We ran r2SCAN+rVV10 on gray As (0001) (#166) and found that its specific surface energy is 0.25 J m-2.

We ran r2SCAN on Cs4SiTe4 (210) (#218) and found that its specific surface energy is 0.18 J m-2.

When TaCoB (10-10) (#189) is calculated with r2SCAN, the specific surface energy is 3.57 J m-2.

We ran r2SCAN on the (001) surface of Y9Fe4Ni2 (P-1) and found that its specific surface energy is 1.01 J m-2.

We ran r2SCAN on Co7Pt (211) (#225) and found that its specific surface energy is 2.41 J m-2.

When V12Ni3Ga4N4S (2-1-13) (#146) (NM calculation) is calculated with r2SCAN, the specific surface energy is 2.46 J m-2.

When MgZnScAlS5 (01-12) (#156) is calculated with r2SCAN+rVV10, the specific surface energy is 0.61 J m-2.

When the (100) surface of Cs2SbICl5 (P4/mmm) is calculated with r2SCAN (remark: may be polar), the specific surface energy is 0.12 J m-2.

When Fe2IrPd (10-14) (#166) is calculated with r2SCAN, the specific surface energy is 1.92 J m-2.

We ran r2SCAN+rVV10 on FrCsPtSb2 (100) (#63) and found that its specific surface energy is 0.33 J m-2.

We ran r2SCAN on TaRhCu (001) (#63) and found that its specific surface energy is 2.28 J m-2.

We ran r2SCAN on ScTiO3 (01-12) (#148) and found that its specific surface energy is 1.26 J m-2.

When Ti6Fe24AlSi17 (112) (#71) (NM calculation) is calculated with r2SCAN, the specific surface energy is 2.99 J m-2.

When the (311) surface of Ba2ThGeO6 (Fm-3m) is calculated with r2SCAN, the specific surface energy is 1.03 J m-2.

When HfNbMn3Al (11-21) (#186) is calculated with r2SCAN, the specific surface energy is 2.27 J m-2.

When Ca3(BO3)2 (0001) (#167) is calculated with r2SCAN, the specific surface energy is 0.68 J m-2.

We ran r2SCAN on Ni2RhIn (111) (#216) and found that its specific surface energy is 1.75 J m-2.

We ran r2SCAN on ZrNb3Fe8 (10-12) (#156) and found that its specific surface energy is 2.64 J m-2.

When Zr3O (0001) (#193) is calculated with r2SCAN, the specific surface energy is 1.80 J m-2.

We ran r2SCAN on Ni3AlSi2 (30-31) (#191) (NM calculation) and found that its specific surface energy is 1.94 J m-2.

When CoGa2 (211) (#123) is calculated with r2SCAN, the specific surface energy is 1.45 J m-2.

When double perovskite Ca2ScOsO6 (111) is calculated with r2SCAN, the specific surface energy is 1.56 J m-2.

We ran r2SCAN on Ba2HF3 (111) (#224) and found that its specific surface energy is 0.32 J m-2.

When the (11-20) surface of Bi3ZrIr4O14 (R-3m) is calculated with r2SCAN, the specific surface energy is 1.18 J m-2.